Computed values

Task: estimate the r²SCAN result for a neutral vacancy on the Cd sublattice in orthorhombic Zn$_2$HgCdSe$_4$ (Pmm2, #25) (32-atom cell, μ$_i$ = μ$_i$(pure element)).
Answer: ΔE$_f$ 3.44 eV

Q: What does PET-OMAD-S (machine-learned potential) give for a neutral Ge antisite on the Sn site in tetragonal ordered Sn$_{0.5}$Ge$_{0.25}$Si$_{0.25}$ (I-42d, #122) (32-atom cell, μ$_i$ = μ$_i$(pure element))?
A: The ΔE$_f$ is 0.01 eV.

Q: What does PET-OMat-S (machine-learned potential) give for a neutral Cu interstitial in Mg2Pb2S3Se (Pm) (32-atom cell, from the pure elements)?
A: The ΔE$_f$ is 1.15 eV.

Task: estimate the r²SCAN result for a neutral vacancy on the Os sublattice in cubic OsRb$_2$F$_6$ (Fm-3m, #225) (36-atom cell, μ$_i$ = μ$_i$(pure element)) (remark: doubtful: the reference from which the result counts may be unsound).
Answer: ΔE$_f$ 5.02 eV

Task: estimate the PBEsol result for a neutral vacancy on the Sn sublattice (site 2 of 3) in tetragonal Sn$_4$InPd$_3$La$_2$ (P-4m2, #115) (30-atom cell, μ$_i$ = μ$_i$(pure element)).
Answer: ΔE$_f$ 2.11 eV

Task: estimate the LDA result for a neutral vacancy on the S sublattice in triclinic PbK$_2$SSe (P-1, #2) (30-atom cell, μ$_i$ = μ$_i$(pure element)) (remark: doubtful: it includes the strain energy of another functional's geometry).
Answer: ΔE$_f$ 2.52 eV

Task: estimate the PBEsol result for a neutral vacancy on the Ge sublattice in orthorhombic Cs$_2$GeAs$_2$ (Ibam, #72) (30-atom cell, μ$_i$ = μ$_i$(pure element)).
Answer: ΔE$_f$ 3.65 eV

Task: estimate the r²SCAN result for a neutral vacancy on the vanadium sublattice (site 1 of 3) in monoclinic V$_5$KS$_8$ (C2/m, #12) (28-atom cell, μ$_i$ = μ$_i$(pure element)) (remark: doubtful).
Answer: ΔE$_f$ 3.67 eV

Q: What does MACE-MPA-0 (machine-learned potential) give for a neutral N vacancy (next to 3 Hf and 1 Ti) in HfTiN2 (R3m) (28-atom cell, from the pure elements)?
A: The ΔE$_f$ is 3.39 eV.

Task: estimate the r2SCAN+rVV10 result for a neutral vacancy on the I sublattice in orthorhombic Li$_3$ClI$_2$ (Imm2, #44) (30-atom cell, μ$_i$ = μ$_i$(pure element)) (remark: doubtful: it includes the strain energy of another functional's geometry).
Answer: ΔE$_f$ 4.21 eV

Task: estimate the r²SCAN result for a neutral Ag antisite on the Rh site (site 2 of 3) in tetragonal Sn$_3$AgRh$_4$Sr$_2$ (P-4m2, #115) (30-atom cell, μ$_i$ = μ$_i$(pure element)).
Answer: ΔE$_f$ 1.19 eV

Q: What does MACE-MPA-0 (machine-learned potential) give for neutral O in an interstitial position in hexagonal Hf$_4$GePN$_2$ (P-6m2, #187) (32-atom cell, μ$_i$ = μ$_i$(pure element))?
A: The ΔE$_f$ is -2.25 eV.